[r²SCAN] Pd4CuAl3 [P4/mmm]: cell volume per atom = 14 Å^3/atom
[r²SCAN] CaY3Co8P8 [P4/mmm]: cell volume per atom = 14 Å^3/atom
[r2SCAN+U+rVV10] Tl2AgMnCl6 [I4/m]: cell volume per atom = 25 Å^3/atom
[r²SCAN] Ca2Pt2Zn3 [C2/m]: cell volume per atom = 20 Å^3/atom
[r²SCAN] Na4CaU3N8 [R-3m]: cell volume per atom = 15 Å^3/atom
[r²SCAN] Zr5Co2Pd [I4/mcm]: cell volume per atom = 19 Å^3/atom
[r²SCAN] Ca3Pt9B2As [P-3m1]: cell volume per atom = 17 Å^3/atom
[r²SCAN] Pt2GaAl3 [Pmc21]: cell volume per atom = 16 Å^3/atom